1. (2×1)-reconstructed Ge(100) surface with each dimer atom capped by a single H, band of the N-C stretch of CH3 bonded to N (mixed with the C-C stretch of CH3 bonded to C; rock of CH3 bonded to C; one mode per cell) at the reacting site after the step Ge-H* + Hf(NEtMe)4 → Ge-NEtMe* + HfH(NEtMe)3, 1.3 nm² cell: DFT (PBEsol) (remark: the product may have lower forms) mean length of the stretching bonds 1.450 Å